Compound  Symmetry  System  Method  Remark  Result
OH-terminated amorphous Al2O3 (7.2 OH nm⁻²)  -  reaction O-H* + SiMe3(NMe2) → O-SiMe3* + HNMe2 (SiMe3(NMe2) = (dimethylamino)trimethylsilane), supercell area 1.11 nm², p_gas = 10 Pa  transition-state theory on optB88-vdW//r2SCAN+rVV10  r2SCAN+rVV10 missed its lab check on sticking probabilities; a higher saddle may lie on the way; one patch of a glass that a learned potential made; the saddle may be that of another motion; the slab has a lower form  Arrhenius activation energy for reaction from the adsorbed state (250 °C) 0.77 eV; lg(k/s⁻¹) for the reaction starting from the adsorbed state, 250 °C 5.7; log10 of the reaction probability per surface collision at 250 °C -3.8
amorphous TiO2 with 4.1 OH per nm²  -  trimethoxy(propyl)silane adsorbed, 1.46 nm² cell, gas at 10 Pa  transition-state theory on r2SCAN+rVV10  not checked against measurements; one patch of a glass that a learned potential made  log10(equilibrium coverage) of the molecularly adsorbed species at 250 °C, as a fraction of sites and with reactions neglected -3.8
monoclinic As2Se3  P2_1/c, monoclinic  P_{i}  HSE06 hybrid DFT  a lower state may be missing; a further charge may be stable; this method missed its lab check  maximum stable charge state, q_max 3 e
Ni2W3N  P4_132, cubic  relaxed using the r2SCAN functional  HSE06 + Boltzmann transport with a constant mean free path  the same calculation in r2SCAN missed its lab check  Hall carrier concentration nH at 295 K (from the magnitude of the mean RH) 1.10 ×10²² cm⁻³; Hall mobility at 295 K divided by the mean free path in nm 1.41 cm2/V·s